[r2SCAN+rVV10] RbKUS4 (Cmcm): energy above hull = 55 meV/atom, cohesive energy = 4.33 eV/atom, density = 3.84 g/cm³, formation energy with spin-orbit coupling = -1.487 eV/atom
[r²SCAN] Pd9PtIn2 (P4/mmm): states at Fermi level with spin-orbit coupling = 0.94 per eV per atom